formula; system; functional; remark; Gibbs energy of the fourth intermediate relative to the separated reactants (with the bond whole and a new group other than water on the metal, 25 °C) [kJ/mol]; Gibbs energy of the fourth transition state relative to the separated reactants (Ti-N breaks, 25 °C) [kJ/mol]; Gibbs energy of the product complex relative to the separated reactants (25 °C) [kJ/mol]
aqueous cleavage of the Ti-N bond of Ti(NH2)3-NHTi(NH2)3 (a cluster model of a nitrogen-rich nitride of Ti) by HO2⁻ (keeping its O-O bond); microsolvated by 3 extra waters, 1 mol/L etchant, metal binds the entering ligand first; ωB97M-V/SMD//B3LYP-D4; "this method missed its lab check; includes the metal's uptake of water; the metal may hold too few waters; forms with a further bridge, which can be much lower, were left out"; -413.2; -367.3; -396.3